Calculated properties

According to r2SCAN+rVV10, C4H10N8NiS2 (C2/c) has a dNN(N–H) of 1.01 angstrom, a dNN(C–N) of 1.30 angstrom, a dNN(C–S) of 1.72 angstrom and a dNN(Ni–N) of 1.84 angstrom.

According to DFT-r2SCAN, lithium lanthanum iridium hydride (Li2LaIrH8) (P-3, trigonal) has an average electron effective mass of 0.70 m_e.

According to r2SCAN+rVV10, Fr3Sb2Br9 (P-3m1, trigonal) has an avg. Bader charge (Fr) of 0.87 e, an avg. Bader charge (Sb) of 1.40 e and an avg. Bader charge (Br) of -0.60 e.

According to DFT-r2SCAN, Mg14SiBi (P-6m2) has an unscreened Drude plasma frequency ħω_p of 4.84 eV, a minimum unscreened plasma energy over polarizations of 4.38 eV, a lowest bulk plasmon energy of 11.62 eV, a quasi-static Q_LSPR (−ε1/ε2) at 633 nm of 1.3, a solar absorptivity of the opaque material of 19 % and a daylight transmittance of a 10 nm film of 16 %.

According to r2SCAN+U, MnSnO3 (R-3c) has a hole effective mass in the ab plane of 2.0 m_e.

At the DFT-r2SCAN level, calcium cobalt gold phosphide (CaCoAuP) (P4/nmm, tetragonal) shows an EFG tensor eigenvalue Vzz for Ca of -2.08 ×10²¹ V/m², a ηQ(Ca) of 0.00, a modulus of the calcium nuclear quadrupole coupling e²Qq/h of 2.06 MHz, a maximum calcium nuclear quadrupole resonance (NQR) frequency of 0.440 MHz, an EFG tensor eigenvalue Vzz for Co of -1.91 ×10²¹ V/m² and a ηQ(Co) of 0.00.

According to DFT-r2SCAN, Sc4Ni2Cu3 intermetallic (P-3m1, trigonal) has a maximum ρλ over the transport axes of 18.2 ×10⁻¹⁶ Ω m².

At the r2SCAN+rVV10 level, potassium neptunium sulfide (KNpS3) (Pm-3m, cubic) shows a magnitude of ms(Np) with SOC of 2.10 Bohr magnetons, a magnitude of ms(S) with SOC of 0.13 Bohr magnetons and a total spin mag. moment incl. SO coupling of 1.86 μB per formula unit.

According to r2SCAN+rVV10, rubidium cerium bismuth selenide (Rb3Ce2BiSe6) (C2/m, monoclinic) has an elastic constant C44 of 24.2 GPa, an elastic constant C55 of 24.2 GPa, an elastic constant C66 of 24.3 GPa, an elastic constant C15 of -10.7 GPa, an elastic constant C25 of 10.6 GPa and an elastic constant C35 of 0.0 GPa.

According to DFT-r2SCAN, copper zinc germanide (Cu3ZnGe) (R-3m, rhombohedral) has a color coordinate L* of 88, an a* coordinate in CIELAB color space of 1, a colour coordinate b* of 6 and a metric chroma C*ab of 6.

According to r2SCAN+U, KCdNpCl6 (P-31c) has a magnetic moment per atom of 0.44 μB per atom.

According to DFT-r2SCAN, ZrNbB4 (P6/mmm) has a shear modulus of elasticity of 228 GPa, a Young's modulus of 533 GPa, a Poisson coefficient of 0.17, a ρ of 6.47 g/cc, a B of 268 GPa and a universal elastic anisotropy index of 0.18.

At the DFT-r2SCAN level, Zr2Pd9Zn (P4/mmm) shows a color coordinate L* of 83, an a* coordinate in CIELAB color space of -3, a colour coordinate b* of 1 and a metric chroma C*ab of 3.

According to DFT-r2SCAN, bazirite (BaZrSi3O9) has an electron effective mass for density of states calculations of 3.9 m_e, an effective density of states for electrons at T = 300 K of 1.9e+20 cm⁻³, a splitting between the lowest and second-lowest conduction bands of 0.14 eV, a mh of 3.1 m_e, a density of states effective mass of holes of 7.2 m_e and a VB effective density of states at 300 K of 4.8e+20 cm⁻³.

At the DFT-r2SCAN level, mercury vanadium fluoride (HgVF6) (R-3, rhombohedral) shows a linear pressure coefficient of Eg of -20.8 meV/GPa, a computed change in band gap per unit volumetric strain of 0.45 eV, a computed derivative of the smallest direct gap with respect to ln V of 0.26 eV, a fractional change in magnetic moment per fractional change in volume of 0.05 and a B of 21.5 GPa.

According to DFT-r2SCAN, tantalum sulfide (Ta3S4) (C2/m, monoclinic) has a shear modulus of elasticity of 72.4 GPa, a Young's modulus of 182 GPa, a Poisson coefficient of 0.25, a ρ of 9.13 g/cc, a B of 121 GPa and a universal elastic anisotropy index of 0.50.

At the DFT-r2SCAN level, lithium scandium protactinium sulfide (LiSc3Pa3S8) (R-3m, rhombohedral) shows a local magnetic moment on Sc of -0.08 Bohr magnetons and a local magnetic moment on Pa of 0.94 Bohr magnetons.

At the DFT-r2SCAN level, strontium cobalt rhodium silicide (SrCoRhSi2) (I-4m2, tetragonal) shows a dNN(Co–Si) of 2.32 angstrom, a dNN(Rh–Si) of 2.32 angstrom and a dNN(Sr–Si) of 3.22 angstrom.

According to r2SCAN shifted to the HSE06 gap, silver copper vanadium oxide (AgCuVO4) (Pnma, orthorhombic) has a refractive index na at 589 nm of 2.27, an index of refraction for b-polarized light (589 nm) of 2.48 and a refractive index nc at 589 nm of 2.39.

According to DFT-HSE06, Tl3O(OH) (C2/m, monoclinic) has a computed E_gap of 1.21 eV.

According to r2SCAN+rVV10, alpha-InCl has a compression modulus of 20 GPa.

According to DFT-r2SCAN, Ca2Ag4InGa3 intermetallic (P-4m2, tetragonal) has an imaginary part of the interband dielectric function at 0.5 eV of 69, an imaginary part of the interband dielectric function at 0.75 eV of 41, an imaginary part of the interband dielectric function at 1 eV of 23, an imaginary part of the interband dielectric function at 1.25 eV of 17, an imaginary part of the interband dielectric function at 1.5 eV of 17 and an imaginary part of the interband dielectric function at 2 eV of 11.

According to DFT-r2SCAN, scandium magnesium oxide (Sc3MgO) (Cm, monoclinic) has an E_form of -1.24 eV atom⁻¹.

According to DFT-HSE06, rubidium manganese molybdenum nitride (Rb2MnMoN4) (C2, monoclinic) has a computed direct gap Eg^dir of 0.95 eV.